{"formula": "TiHf2VO8", "sg": "Pmmm, no. 47", "xc": "GGA-PBE", "near-Fermi-level density of states (DOS, window half-width ≈ 0.4 eV) [states/eV per atom]": 0.191, "spin polarization near the Fermi level [%]": 98.49, "maximum local spin moment [Bohr magnetons]": 1.149}
{"formula": "NiO", "sg": "Cmce, no. 64", "case": "keeping the SnO lattice", "xc": "PBE+rVV10L", "near-Fermi-level density of states (DOS, window half-width ≈ 0.4 eV) [states/eV per atom]": 0.704, "spin polarization near the Fermi level [%]": -76.41, "maximum local spin moment [Bohr magnetons]": 1.480, "experimental value": "unstrained NiO (Fm-3m): ordered moment = 2 μB (for Ni, bulk)"}
{"formula": "mu-Nb6Fe7", "case": "under biaxial strain of +1% in the (0001) plane", "xc": "GGA-PBE", "near-Fermi-level density of states (DOS, window half-width ≈ 0.4 eV) [states/eV per atom]": 1.197, "spin polarization near the Fermi level [%]": -7.02, "maximum local spin moment [Bohr magnetons]": 1.564, "strain energy [meV/atom]": 2.587, "average in-plane stress (tensile positive) [GPa]": 3.341}
{"formula": "TaNbC2", "sg": "Cm", "xc": "GGA-PBE", "near-Fermi-level density of states (DOS, window half-width ≈ 0.4 eV) [states/eV per atom]": 0.330}
{"formula": "Mo4AlS8", "sg": "F-43m, no. 216", "xc": "GGA-PBE", "remark": "doubtful", "near-Fermi-level density of states (DOS, window half-width ≈ 0.4 eV) [states/eV per atom]": 0.369, "spin polarization near the Fermi level [%]": -12.17}
{"formula": "Ti2Sn2S5Se3", "sg": "Pm, no. 6", "case": "under uniaxial strain of -2.4% in the [100] direction, other dimensions fixed", "xc": "rev-vdW-DF2", "near-Fermi-level density of states (DOS, window half-width ≈ 0.4 eV) [states/eV per atom]": 0.295, "strain energy [meV/atom]": 4.763, "uniaxial stress (+ tensile, − compressive) [GPa]": -2.734}
{"formula": "ordered Ge0.5Si4.5C2", "sg": "Cm, no. 8", "case": "under biaxial strain of +1.5% in the (100) plane", "xc": "AM05", "near-Fermi-level density of states (DOS, window half-width ≈ 0.4 eV) [states/eV per atom]": 0.098}
{"formula": "MgPdTe4", "sg": "P2_1/c, no. 14", "case": "under biaxial strain of -0.5% in the (010) plane", "xc": "GGA-PBE", "near-Fermi-level density of states (DOS, window half-width ≈ 0.4 eV) [states/eV per atom]": 0.460, "strain energy [meV/atom]": 0.283, "average in-plane stress (tensile positive) [GPa]": -0.366}